We ran r2SCAN+rVV10 on the band of the skeletal bend at Si bonded to C, N and two O (mixed with the Si-C stretch of C bonded to two C and Si; the highest in wavenumber of 3 such; one mode per cell) at the reacting site after the step N-H* + SiPh(OMe)3 → N-SiPh(OMe)2* + MeOH on β-Si3N4(0001) with NH2 and NH coverages of 6.0 and 6.0 nm⁻² (1.5 nm² cell) (remark: such values missed their lab check in r2SCAN+rVV10; the product may have lower forms) and found that its harmonic frequency ω is 742 cm^-1 and its ω_harm (D in place of H) is 710 cm^-1.

When a pair made of aluminum incorporated on the zinc sublattice and lithium incorporated on the zinc sublattice in B4 zinc monoxide (charge 0, Cs symmetry, local vibrational mode: the 2nd highest of 10) is calculated with HSE06 at r2SCAN's lattice (remark: its lab check passed, but had no case like this), the harmonic frequency ω is 690 cm^-1.

When the band of the antisymmetric deformation of CH3 bonded to C (mixed with the scissor of CH2 bonded to C and N; 4 modes per cell) at the reacting site before the step O-SiH2(NEt2)* + H2O → O-SiH2(OH)* + HNEt2 (earlier: SiH2(NEt2)2 binds at O-H and loses NEt2 as HNEt2) on amorphous InGaZnO4 with 6.9 OH per nm² (1.2 nm² cell) is calculated with r2SCAN+rVV10 (remark: such values missed their lab check in r2SCAN+rVV10; one small patch, and a learned potential made the glass), the intensity-weighted ⟨ν̃_harm⟩ is 1476 cm^-1 and the ω_harm (D in place of H) is 1064 cm^-1.

When the band of the C-C stretch of CH2 bonded to two C (mixed with the rock of CH2 bonded to two C; the 2nd highest in wavenumber of 4 such; one mode per cell) at the reacting site after the step O-H* + Ir(EtCp)(cod) → O-Ir(cod)* + EtCpH (cod = 1,5-cyclooctadiene) on low-cristobalite SiO2(101) (single-silanol coverage: 4.9 nm⁻²) (1.6 nm² cell) is calculated with PBEsol (remark: such values missed their lab check in r2SCAN+rVV10; another conformer than in r2SCAN+rVV10; the product may have lower forms), the harmonic frequency ω is 1004 cm^-1.

We ran r2SCAN+rVV10 on the band of the C-C stretch of CH3 bonded to C (2 modes per cell) at the reacting site before the step ZnEt* → Zn* + Et* (earlier: ZnEt2 dissociates at its bond to Et) on bare (0001)-oriented Ru (1.0 nm² cell) (remark: such values missed their lab check in r2SCAN+rVV10) and found that its intensity-weighted ⟨ν̃_harm⟩ is 993 cm^-1.

When the band of the O-H stretch of weakly hydrogen-bonded OH bonded to two Al (the 2nd highest in wavenumber of 3 such; 2 modes per cell) at the reacting site after the step Ru(dmbd)(CO)3 → Ru(dmbd)(CO)2* + CO (dmbd = 2,3-dimethylbutadiene) on hydroxylated α-Al2O3(0001), with 15.3 bridging OH per nm² (1.4 nm² cell) is calculated with PBEsol (remark: such values missed their lab check in r2SCAN+rVV10; the product may have lower forms), the intensity-weighted ⟨ν̃_harm⟩ is 3661 cm^-1.

When the band of the N-C stretch of CH3 bonded to N (one mode per cell) at the reacting site after the step Si-H* + Hf(NEtMe)4 → Si-NEtMe* + HfH(NEtMe)3 on 2×1-reconstructed (100) face of silicon with one hydrogen atom chemisorbed on every dimer atom (1.2 nm² cell) is calculated with PBEsol (remark: the product may have lower forms), the harmonic frequency ω is 1000 cm^-1.

When the band of the skeletal bend at C bonded to three C and Ru (the 2nd highest in wavenumber of 3 such; 2 modes per cell) at the reacting site after the step Ru(dmbd)(CO)3 → Ru(dmbd)(CO)2* + CO* (dmbd = 2,3-dimethylbutadiene) on bare (110)-oriented W (1.1 nm² cell) is calculated with PBEsol (remark: such values missed their lab check in r2SCAN+rVV10; the product may have lower forms), the intensity-weighted ⟨ν̃_harm⟩ is 482 cm^-1.

When B on Al's site next to Ga on Al's site in wurtzite AlN [P63mc] (charge +1, C1 symmetry, local vibrational mode: the 2nd highest of 2) is calculated with PBEsol at r2SCAN's lattice, the harmonic frequency ω is 960 cm^-1.

When a gain peak (mostly the umbrella of CH3 bonded to C) in the infrared difference spectrum (after less before, reacting groups only, field normal to the surface, 20 cm-1 line width) of the step Ge-H* + Hf(NEtMe)4 → Ge-Hf(NEtMe)3* + HNEtMe on 2×1-reconstructed (100) face of germanium with one hydrogen atom chemisorbed on every dimer atom (1.3 nm² cell) is calculated with r2SCAN+rVV10 (remark: the product may have lower forms), the harmonic frequency ω is 1379 cm^-1.

We ran rev-vdW-DF2 on the band of the Hf-O stretch of OH bonded to Hf (one mode per cell) at the reacting site after the step (O)2HfCl2* + H2O → (O)2HfCl(OH)* + HCl (earlier: HfCl4 binds at O-H and loses Cl as HCl, then the grafted group loses Cl as HCl to another O-H) on hydroxylated m-HfO2(-111) with 2.3 terminal and 2.3 bridging OH groups per nm² (1.3 nm² cell) (remark: such values missed their lab check in r2SCAN+rVV10; the product may have lower forms) and found that its harmonic frequency ω is 524 cm^-1.

When the band of the rock of NH2 bonded to two Ir (2 modes per cell) at the reacting site after the step N2H4 → NH2* + NH2* (N2H4 dissociates at its N-N bond) on bare (111)-oriented Ir (1.0 nm² cell) is calculated with rev-vdW-DF2 (remark: such values missed their lab check in r2SCAN+rVV10; the product may have lower forms), the intensity-weighted ⟨ν̃_harm⟩ is 718 cm^-1.

When Si on Ga's site next to Zn on Ga's site in zinc-blende GaAs [F-43m] (charge 0, Cs symmetry, local vibrational mode: the highest of 3) is calculated with RPBE at r2SCAN's lattice, the harmonic vibrational frequency (64-site supercell, single k-point) is 388 cm^-1.

We ran HSE06 at r2SCAN's lattice on nitrogen incorporated on the sulfur sublattice in zinc-blende ZnS (charge -1, Td symmetry, local vibrational mode: the highest of 2, 3-fold degenerate) and found that its harmonic vibrational frequency (64-site supercell, single k-point) is 575 cm^-1.

We ran RPBE at r2SCAN's lattice on P on Ge's site next to Y on Ge's site in alpha-quartz GeO2 [P3121] (charge 0, C1 symmetry, local vibrational mode: the highest of 9, mainly a stretch of O-P) (remark: its lab check passed, but had no case like this) and found that its harmonic frequency ω is 1148 cm^-1.

We ran r2SCAN+rVV10 on the band of the symmetric C-H stretch of CH3 bonded to Si (3 modes per cell) at the reacting site after the step SiMe3(NMe2) → SiMe3* + NMe2* on bare (111)-oriented Al (1.1 nm² cell) (remark: such values missed their lab check in r2SCAN+rVV10; the product may have lower forms) and found that its intensity-weighted ⟨ν̃_harm⟩ is 3000 cm^-1, its anharmonic frequency (Morse estimate) is 2873 cm^-1 and its ω_harm (D in place of H) is 2155 cm^-1.

When Hf on In's site next to N on O's site in bixbyite In2O3 [Ia-3] (charge 0, C1 symmetry, local vibrational mode: the only one) is calculated with PBEsol at r2SCAN's lattice (remark: its lab check passed, but had no case like this), the harmonic frequency ω is 697 cm^-1.

We ran HSE06 at r2SCAN's lattice on a pair made of boron incorporated on the indium sublattice and the hydrogen interstitial in ZB indium monophosphide (charge -1, C3v symmetry, local vibrational mode: the 2nd highest of 7 found about its light atoms, a bend or wag of H across its bond to B, 2-fold degenerate) (remark: the defect has a further local mode, which wasn't calculated) and found that its harmonic vibrational frequency (64-site supercell, single k-point) is 981 cm^-1.

We ran r2SCAN on a pair made of magnesium incorporated on the aluminum sublattice and nitrogen incorporated on the oxygen sublattice in rhombohedral lanthanum aluminium oxide [R-3c] (charge +2, C1 symmetry, local vibrational mode: the highest of 2 found about its light atoms) (remark: its lab check passed, but had no case like this) and found that its harmonic frequency ω is 913 cm^-1 and its ν̃_harm (¹⁴N → ¹⁵N at the defect's N) is 903 cm^-1.

When the band of the skeletal bend at C bonded to Ni, O and Rh (mixed with the antisymmetric Ni-C stretch of C bonded to Ni, O and Rh; the lower in wavenumber of 2 such; one mode per cell) at the reacting site after the step Ni(CO)4 → Ni(CO)3* + CO* on bare (111)-oriented Rh (1.0 nm² cell) is calculated with rev-vdW-DF2 (remark: such values missed their lab check in r2SCAN+rVV10; the product may have lower forms), the harmonic frequency ω is 300 cm^-1.

We ran PBEsol at r2SCAN's lattice on a pair made of nitrogen incorporated on the oxygen sublattice and tungsten incorporated on the hafnium sublattice in hafnium zirconate [Pc] (polar orthorhombic phase, Hf and Zr in alternate (001) planes, charge +3, at a 3-fold site of O, C1 symmetry, local vibrational mode: the 2nd highest of 2) (remark: its lab check passed, but had no case like this; the structure may be metastable in r2SCAN; may lie within the host's longitudinal optical band) and found that its harmonic frequency ω is 834 cm^-1.

We ran r2SCAN on interstitial C next to interstitial H in C [Fd-3m] (charge 0, Cs symmetry, local vibrational mode: the 2nd highest of 7, shared by the defect's C and H) and found that its harmonic frequency ω is 1882 cm^-1, its harmonic frequency with the defect's H replaced by D is 1867 cm^-1, its ω_harm (¹²C → ¹³C at the defect's C) is 1863 cm^-1 and its harmonic frequency with one ¹²C atom 1.31 Å from the defect's C replaced by ¹³C is 1854 cm^-1.

When a pair made of phosphorus incorporated on the silicon sublattice and sulfur incorporated on the carbon sublattice in 4H-carborundum (4H polytype, charge +1, Cs symmetry, local vibrational mode: the 2nd highest of 3, mostly of atoms other than the defect's P, in a phonon gap) is calculated with r2SCAN (remark: its lab check passed, but had no case like this), the harmonic frequency ω is 689 cm^-1 and the ω_harm (one ¹²C → ¹³C, 1.81 Å from defect P) is 671 cm^-1.

We ran rev-vdW-DF2 on the band of the antisymmetric Hf-O stretch of O bonded to Hf and three La (mixed with the antisymmetric La-O stretch of O bonded to Hf and three La; one mode per cell) at the reacting site after the step O-H* + O-HfCl3* → (O)2HfCl2* + HCl (earlier: HfCl4 binds at O-H and loses Cl as HCl) on hydroxylated h-La2O3(0001) (10.0 OH nm⁻²) (1.2 nm² cell) (remark: such values missed their lab check in r2SCAN+rVV10; one of several forms of this termination; the product may have lower forms; less sure, as it couples to atoms that were held) and found that its harmonic frequency ω is 515 cm^-1.